First-principles data

r2SCAN molecular dynamics run on Si(100)-(2×1), with one F on each dimer atom, one impact of a neutral 75 eV Ar atom, incident along the normal, aimed at a point 0.1 Å from the middle of the widest gap between the top atoms, on a line that passes 1.89 Å from Si 1.2 Å below the top and 0.15 Å from Si 2.5 Å below the top, slab at 0 K, depths below the host's highest atom, negative above it (remark: the slab is thin for this impact; one trajectory, not a mean) finished: instantaneous penetration depth of the projectile at 21.3 fs = 0.51 Å, instantaneous penetration depth of the projectile at 25.1 fs = 1.15 Å, instantaneous penetration depth of the projectile at 26.9 fs = 1.39 Å, instantaneous penetration depth of the projectile at 87.1 fs = 2.97 Å, instantaneous penetration depth of the projectile at 211.9 fs = 3.58 Å, instantaneous penetration depth of the projectile at 336.9 fs = 3.14 Å
r2SCAN molecular dynamics run on clean (110) surface of molybdenum, one impact of a neutral 50 eV Ar atom, incidence: normal, aim offset: 0.1 Å from center of widest top-layer gap, impact parameters: 1.56 Å (Mo, top) and 1.72 Å (Mo, top), slab: 0 K, depth origin: highest host atom (negative = above) (remark: one trajectory, not a mean) finished: instantaneous penetration depth of the projectile at 209 fs = -4.39 Å
r2SCAN molecular dynamics run on structurally rearranged amorphous Si3N4 surface bearing NH2 and NH groups, one impact of a neutral 25 eV H atom, normal incidence, impact parameters 1.12 Å to N (4.2 Å deep) and 0.41 Å to Si (5.2 Å deep), slab at 0 K, depth measured from the topmost host atom, positive inward (remark: the slab is thin for this impact; one trajectory, not a mean; a learned potential made the glass) finished: instantaneous penetration depth of the projectile at 33.6 fs = 11.62 Å
r2SCAN molecular dynamics run on amorphous SiO2 slab bearing 1.4 free OH groups per square nanometer, one impact of a neutral 25 eV Kr atom, incident along the normal, aimed at a point 0.1 Å from the highest Si atom, on a line that passes 1.28 Å from O at the top and 1.96 Å from H 0.1 Å above the top, slab at 0 K, depths below the host's highest atom, negative above it (remark: one trajectory, not a mean; a learned potential made the glass) finished: instantaneous penetration depth of the projectile at 121.3 fs = -0.56 Å, instantaneous penetration depth of the projectile at 161.8 fs = -0.85 Å, instantaneous penetration depth of the projectile at 203.2 fs = -1.19 Å, instantaneous penetration depth of the projectile at 284 fs = -1.98 Å, instantaneous penetration depth of the projectile at 324.5 fs = -2.41 Å
r2SCAN molecular dynamics run on surface-fluorinated monoclinic HfO2(-111) (F areal density 18.3 nm⁻²), one impact of a neutral 25 eV Ar atom, incident 75° off normal, on a line 0.66 Å from F 1.8 Å above the top and 1.29 Å from F 1.0 Å above the top, slab at 0 K, depth measured down from the highest host atom, negative above it (remark: one trajectory, not a mean) finished: instantaneous penetration depth of the projectile at 36.7 fs = -3.72 Å, instantaneous penetration depth of the projectile at 42.7 fs = -3.59 Å, instantaneous penetration depth of the projectile at 60.5 fs = -3.21 Å, instantaneous penetration depth of the projectile at 75 fs = -3.02 Å, instantaneous penetration depth of the projectile at 102.9 fs = -3.69 Å, instantaneous penetration depth of the projectile at 125.6 fs = -4.34 Å
r2SCAN molecular dynamics run on bare non-crystalline Al2O3, one impact of a neutral 25 eV Ar atom, impinging along the normal, 0.1 Å from the highest Al atom, its line 0.10 Å from an Al 0.5 Å down from the top and 1.69 Å from an O at the top, 0 K slab, depth counted downward from the host's highest atom, negative above it (remark: one trajectory, not a mean; a learned potential made the glass) finished: instantaneous penetration depth of the projectile at 56 fs = -0.84 Å, instantaneous penetration depth of the projectile at 81.4 fs = -1.21 Å, instantaneous penetration depth of the projectile at 106.4 fs = -1.60 Å, instantaneous penetration depth of the projectile at 131.2 fs = -1.98 Å
r2SCAN molecular dynamics run on clean (100) surface of tungsten, one impact of a neutral 15 eV He atom, normally incident, aimed 1.86 Å from one top-layer W atom and 1.91 Å from another, substrate temperature 0 K, depths relative to the highest substrate atom, negative above it (remark: one trajectory, not a mean) finished: instantaneous penetration depth of the projectile at 16.6 fs = 0.86 Å, instantaneous penetration depth of the projectile at 20.2 fs = 1.20 Å, instantaneous penetration depth of the projectile at 23 fs = 1.39 Å, instantaneous penetration depth of the projectile at 51.5 fs = 1.05 Å, instantaneous penetration depth of the projectile at 115.7 fs = 1.92 Å, instantaneous penetration depth of the projectile at 178.3 fs = 2.20 Å